1. single cobalt adatom on Cu(111) whose surface layer is a quarter Pb: r2SCAN+rVV10 (remark: the added element's arrangement is assumed) distance to the nearest Cu atom (at its lowest site) 2.39 Å, height above the clean surface's outermost atom (at its lowest site) 0.82 Å, Bader charge (at its lowest site) 0.16 e, magnitude of its Hirshfeld spin moment (at its lowest site) 2.03 μB